Formula & Symmetry & Method & Result \\
\hline
BaAu4Al8Ge & P4mm, tetragonal & r²SCAN & mean Ba Bader volume 24.8 Å^3; mean Au Bader volume 37.4 Å^3; mean Al Bader volume 8.6 Å^3; mean Ge Bader volume 30.4 Å^3 \\
LaSc5Ir4 & P4/mmm, tetragonal & r²SCAN & mean La Bader volume 34.9 Å^3; mean Sc Bader volume 11.2 Å^3; mean Ir Bader volume 25.5 Å^3 \\
ScMgZrPd & P4mm, tetragonal & r²SCAN & mean Sc Bader volume 12.2 Å^3; mean Mg Bader volume 8.0 Å^3; mean Zr Bader volume 30.2 Å^3; mean Pd Bader volume 29.1 Å^3 \\
V5Ru6Rh & Immm, orthorhombic & r²SCAN & mean V Bader volume 9.2 Å^3; mean Ru Bader volume 16.7 Å^3; mean Rh Bader volume 15.5 Å^3 \\
Ba12MgAg5 & Immm, orthorhombic & r²SCAN & mean Ba Bader volume 42.1 Å^3; mean Mg Bader volume 70.0 Å^3; mean Ag Bader volume 45.9 Å^3 \\
Ca5Al2P6 & Pbam & r²SCAN & mean Ca Bader volume 13.6 Å^3; mean Al Bader volume 7.0 Å^3; mean P Bader volume 33.9 Å^3 \\
C16H24CdN8O8 & P-1, triclinic & r2SCAN+rVV10 & mean Cd Bader volume 15.7 Å^3; mean C Bader volume 8.6 Å^3; mean O Bader volume 18.1 Å^3; mean N Bader volume 14.3 Å^3; mean H Bader volume 4.1 Å^3 \\
CoFeBr6 & C2/m & r2SCAN+U+rVV10 & mean Co Bader volume 10.4 Å^3; mean Fe Bader volume 10.1 Å^3; mean Br Bader volume 33.8 Å^3 \\
(NH4)4Rh(NO3)Cl6 & R32, rhombohedral & r2SCAN+rVV10 & mean Rh Bader volume 13.2 Å^3; mean O Bader volume 15.6 Å^3; mean N Bader volume 12.6 Å^3; mean H Bader volume 2.7 Å^3; mean Cl Bader volume 27.3 Å^3 \\
CrPaO4 & Pbcn, orthorhombic & r2SCAN+U & mean Cr Bader volume 7.6 Å^3; mean Pa Bader volume 15.7 Å^3; mean O Bader volume 12.9 Å^3 \\
Sr6Ag5Sn & Cmmm, orthorhombic & r²SCAN & mean Sr Bader volume 21.4 Å^3; mean Ag Bader volume 37.8 Å^3; mean Sn Bader volume 46.4 Å^3 \\
CaV4O8 & Cm, monoclinic & r2SCAN+U & mean Ca Bader volume 13.8 Å^3; mean V Bader volume 7.4 Å^3; mean O Bader volume 12.8 Å^3 \\
Na4YPu3S8 & R-3m & r²SCAN & mean Na Bader volume 9.5 Å^3; mean Y Bader volume 14.6 Å^3; mean Pu Bader volume 20.4 Å^3; mean S Bader volume 32.9 Å^3 \\
Sc5Ir2Au2 & Cmce, orthorhombic & r²SCAN & mean Sc Bader volume 11.2 Å^3; mean Ir Bader volume 28.7 Å^3; mean Au Bader volume 32.4 Å^3 \\
Ti3Co2In & P4/mmm & r²SCAN & mean Ti Bader volume 11.1 Å^3; mean Co Bader volume 17.0 Å^3; mean In Bader volume 24.1 Å^3 \\
Cu3POSe3 & Cm, monoclinic & r²SCAN & mean Cu Bader volume 15.1 Å^3; mean P Bader volume 12.0 Å^3; mean O Bader volume 16.3 Å^3; mean Se Bader volume 25.8 Å^3 \\
LiSbSiO5 & C2/c, monoclinic & r²SCAN & mean Li Bader volume 3.3 Å^3; mean Sb Bader volume 8.5 Å^3; mean Si Bader volume 2.8 Å^3; mean O Bader volume 15.6 Å^3 \\
NASICON-type KSn2(PO4)3 & - & r²SCAN & mean K Bader volume 19.7 Å^3; mean Sn Bader volume 9.5 Å^3; mean P Bader volume 2.7 Å^3; mean O Bader volume 16.0 Å^3 \\
La7GaBi2N2 & I4/mmm, tetragonal & r2SCAN+rVV10 & mean La Bader volume 24.8 Å^3; mean Ga Bader volume 35.4 Å^3; mean Bi Bader volume 49.8 Å^3; mean N Bader volume 14.3 Å^3 \\
Cs3La2CeSe6 & C2/m, monoclinic & r2SCAN+rVV10 & mean Cs Bader volume 39.1 Å^3; mean La Bader volume 22.6 Å^3; mean Ce Bader volume 21.8 Å^3; mean Se Bader volume 40.3 Å^3 \\
K2CrI4 & I4/mmm & r2SCAN+U+rVV10 & mean K Bader volume 24.5 Å^3; mean Cr Bader volume 13.2 Å^3; mean I Bader volume 51.9 Å^3 \\
scandium iodate (Sc(IO3)3) & R-3, rhombohedral & r2SCAN+rVV10 & mean Sc Bader volume 8.4 Å^3; mean I Bader volume 16.2 Å^3; mean O Bader volume 14.6 Å^3 \\
CaBi & C2/m & r2SCAN+rVV10 & mean Ca Bader volume 15.8 Å^3; mean Bi Bader volume 47.2 Å^3 \\
AgSnTeO6 & C2/c & r²SCAN & mean Ag Bader volume 16.1 Å^3; mean Sn Bader volume 10.2 Å^3; mean Te Bader volume 8.6 Å^3; mean O Bader volume 13.6 Å^3 \\
LaY2Pd2Al7 & R-3m, rhombohedral & r²SCAN & mean La Bader volume 21.7 Å^3; mean Y Bader volume 17.1 Å^3; mean Pd Bader volume 25.5 Å^3; mean Al Bader volume 17.9 Å^3 \\
Sc3AuC & Pm-3m & r²SCAN & mean Sc Bader volume 11.3 Å^3; mean Au Bader volume 38.4 Å^3; mean C Bader volume 17.0 Å^3 \\
FeOCl & Pmmn & r2SCAN+U+rVV10 & mean Fe Bader volume 8.3 Å^3; mean O Bader volume 12.4 Å^3; mean Cl Bader volume 28.5 Å^3 \\
HgAl2Se4 & Fd-3m, cubic & r²SCAN & mean Hg Bader volume 26.3 Å^3; mean Al Bader volume 5.8 Å^3; mean Se Bader volume 30.9 Å^3 \\
Ru2ZnSi & Cmcm, orthorhombic & r²SCAN & mean Ru Bader volume 15.5 Å^3; mean Zn Bader volume 10.0 Å^3; mean Si Bader volume 10.2 Å^3 \\
Ba2Co5P4 & C2/m, monoclinic & r²SCAN & mean Ba Bader volume 25.1 Å^3; mean Co Bader volume 11.5 Å^3; mean P Bader volume 18.8 Å^3 \\
Cu2In2Sn & C2/c, monoclinic & r²SCAN & mean Cu Bader volume 15.4 Å^3; mean In Bader volume 22.6 Å^3; mean Sn Bader volume 24.9 Å^3 \\
C13H5ClO9Ru3 & P-1, triclinic & r2SCAN+rVV10 & mean Ru Bader volume 14.8 Å^3; mean H Bader volume 6.5 Å^3; mean C Bader volume 10.2 Å^3; mean O Bader volume 19.4 Å^3; mean Cl Bader volume 27.8 Å^3 \\